K2HF (R-3m), (10-10) surface, 6.7 Å film; r²SCAN+D4; electron affinity 1.0 eV
ScInAlN3 (P2/m), Pb substituting for Al, 1 in 4; HSE (remark: doubtful: it includes the strain energy of another functional's geometry); substitution energy 5.4 eV
Mg2ZnN2(100) (C2/m), 18.5 Å thin film; GGA-PBEsol; electron affinity 3.8 eV
Y4HfN5(110) (I4/m), 5.3 Å thin film; r²SCAN+SOC; density of states within about 0.2 eV of the Fermi level 0.287 states/eV per atom